DFT-r2SCAN gives Ag2SiO3 (silver metasilicate) (Cmc21) an E_form of -1.5 eV/atom. DFT-HSE06 gives Zn4In2As3I5 (Amm2) a theoretical min. direct gap of 2.04 eV.